Calculated properties

[r2SCAN on r2SCAN+rVV10 geometries] bare Ta(110), Hf atom (in C6H18HfN3; bonded to 3 N, and to Ta of the surface) of the adsorbed product of the step Hf(NMe2)4 → Hf(NMe2)3* + NMe2*, coverage 0.81 per nm² (remark: the product may have lower forms): ground-state QTAIM charge of Hf = 1.78 e, final-state Bader charge of Hf, including the core-hole charge = 1.29 e, extra electrons in the adsorbate's Bader volumes with the core hole relative to the ground state (overestimate of charge transfer) = 1.31
[DD-PBE0 on HSE06 geometries] wurtzite AlN, Mo replacing Al, charge +2, spin 1/2, about Cs symmetry, nucleus: Al with 4 N at 1.87 to 1.96 Å, 3.2 Å from the atom with the most spin, mean of 2 alike: e²qQ/h of ²⁷Al = 7.00 MHz, ∫(ρ↑ − ρ↓) dV over the atom's Voronoi cell = 0.008 electrons
[RPBE//r2SCAN+rVV10] GaF3(01-12) at its sixfold site, reaction Ga(C2H5)2* + F* + Zn(C2H5)2(g) → Ga(C2H5)3* + ZnF(C2H5)(g) at a top Ga atom (originally bonded to 6 F), 2.01 nm² cell (remark: not checked against measurements; a state may be metastable): ΔE_uptake of the ligand = 0.35 eV
[r²SCAN] amorphous In-Ga-Zn oxide (In:Ga:Zn = 1:4:1), Ga atom (bonded to 4 O; 3.91 Å from the defect) at interstitial H (charge -1; as a hydroxyl; nearest metals In at 2.4 Å, Ga at 2.5 Å, Ga at 2.7 Å, In at 2.8 Å and In at 2.8 Å) (remark: such values missed their lab check; a learned potential made the glass; metals trap two of the electrons, and in HSE06 such forms are almost never as stable as charge +1; includes a lasting rearrangement of the glass): C_Q(⁷¹Ga) = 22.0 MHz, electric field gradient asymmetry parameter = 0.86
[HSE06 (relaxed in HSE06)] V_O in a-In-Ga-Sn-O (In:Ga:Sn = 1:1:1), averaged across sites (remark: a learned potential made the glass; not checked against measurements; the RPA puts such levels lower in energy; some of its traps are shallow in r2SCAN, and may ionise in a larger cell): E_CBM - E(2+/0) = -0.34 eV, energy separation E_C − E_T for the +2/0 transition, each charge state having made any downhill hop = -0.35 eV, ε(+2/0) below the CBM, with both charge states at the same site = -0.17 eV
[ωB97M-V//ωB97X-D3(BJ)] gas-phase oxidative addition Ru(Me-amd)2(CO) + SiH4 → RuH(Me-amd)2(SiH3)(CO), Me-amd: N,N'-dimethylacetamidinate (remark: this method missed its lab check on transition metals' reaction enthalpies; a species has a lower, rearranged form; the bond is only partly broken in the product): molar Gibbs energy change on reaction at 200 °C and a pressure of 1 bar = -27.0 kJ mol⁻¹, molar Gibbs energy change on reaction at 300 °C and a pressure of 1 bar = -11.7 kJ mol⁻¹, molar Gibbs energy change on reaction at 400 °C and a pressure of 1 bar = 3.4 kJ mol⁻¹
[r2SCAN ΔSCF on r2SCAN+rVV10 geometries] bare Cu(100), surface Cu atom (bonded to 8 Cu, and to I of the adsorbate; 0.1 Å above the adsorbate-free surface's top heavy atom; one of 6 alike) beside reacted SiH2I2 (split into SiH2 (on Cu) and 2 × I (on Cu)), coverage 0.99 per nm² (remark: its lab check passed, but had no case like this; other products may be lower): Cu 2p3/2 binding energy (referenced to the Fermi level, calibrated to one measured line) = 932.58 eV, ΔBE(Cu 2p3/2) vs. the substrate peak = -0.22 eV, Cu 2p3/2 CLS in the initial-state approximation, relative to the substrate peak = -0.51 eV, Cu 2p3/2 core-level shift from the substrate line (final-state part only) = 0.29 eV
[DD-r2SCAN] 4H-SiC, Mg replacing Si paired with a C self-interstitial, most favourable atomic arrangement for each defect charge (remark: not checked against measurements): E(0/-) - E_VBM = 1.95 eV, pressure dependence of the (0/-1) level above E_V, d(E_T − E_V)/dP = 3 meV/GPa, pressure coefficient of E_C − ε(0/-1) = 0 meV/GPa
[GGA-PBEsol] Mg- and Ta-codoped o-ZrO2 (Pca2₁), Mg at 6.25% and Ta at 12.5% of the cation sublattice, fully relaxed, one Zr26Ta4Mg2O64 SQS, lowest unconstrained polarization switching pathway found for 32 f.u. (remark: not checked against measurements): energy barrier for polarization reversal = 32.3 meV per formula unit
[ωB97M-V//ωB97X-D3(BJ)] gas-phase dissociative ionization e⁻ + ScPhCl2 → ScPhCl + Cl⁺ + 2 e⁻ (remark: not checked against measurements): thermodynamic threshold energy at 0 K = 18.22 eV
[HSE06 on r2SCAN geometries] amorphous mixed oxide of indium, gallium and zinc in the atomic proportions 3:1:1, O atom (bonded to 3 In and 1 Zn; 3.02 Å from the defect) at an O vacancy holding one H (charge +1; as H on metal; the missing O was bonded to 2 In and 1 Ga; nearest metals Ga at 1.8 Å, In at 2.1 Å, In at 2.6 Å, In at 3.2 Å and In at 3.7 Å) (remark: such values missed their lab check; a learned potential made the glass): ¹⁷O quadrupole coupling constant (C_Q) = -4.08 MHz
[r2SCAN+rVV10] clean GaN(10-10) slab, O atom (bonded to 2 O) of intact adsorbed O3, areal coverage of 1.01 per square nanometer (remark: at best metastable, as a reacted form is lower): d_min(O–O) = 1.42 Å, longest O–O bond length = 1.49 Å, height h above the top non-H atom of the adsorbate-free slab = 2.1 Å
[r2SCAN on HSE06 geometries] alpha-Al2O3, C replacing O paired with La replacing Al, charge state -1, total spin 1/2, approximate point group C1: integrated spin density summed over all Al sites = 0.02 electrons, integrated spin density summed over all C sites = 0.74 electrons, integrated spin density summed over all La sites = 0.10 electrons, integrated spin density summed over all O sites = 0.14 electrons
[r2SCAN molecular dynamics] β-Si3N4(0001) with F and NH coverages of 6.0 and 6.0 nm⁻², recoil ejection of H from the surface, kick 25° from the outward normal at a random open azimuth to the H atom, which has 1 H-N bond to the surface and lies 0.45 Å below the highest atom, 1.50 nm² cell at 0 K, one trajectory after a recoil of 5.845 eV: force on H at 2.02 fs (positive back toward the surface) = 5.45 eV/Å, force on H at 5.49 fs (positive back toward the surface) = 2.56 eV/Å, force on H at 42.12 fs (positive back toward the surface) = -0.52 eV/Å, force on H at 49.06 fs (positive back toward the surface) = -0.08 eV/Å, force on H at 54.45 fs (positive back toward the surface) = 0.02 eV/Å, force on H at 60.73 fs (positive back toward the surface) = 0.02 eV/Å
[RPBE//rev-vdW-DF2] AlH(N(CH3)2)(a) → Al(N(CH3)2)(a) + H(a) over Al-terminated NiAl(100) (remark: this method puts whole depositions too far uphill): ΔE of reaction with adsorbates at infinite separation = -0.16 eV
[rev-vdW-DF2] splitting of adsorbed SiH2Cl2 into adsorbed SiHCl2 and one hydrogen adatom on Si-terminated TaSi2(10-12) with silicon predeposited at an areal density of 11.8 atoms/nm², A = 1.53 nm² (remark: this method missed its lab check on clean surfaces' barriers): transition-state energy relative to the adsorbed reactant = 0.73 eV, reverse reaction barrier with respect to separately adsorbed products = 1.78 eV, E_TS relative to the gas-phase reactant = 0.24 eV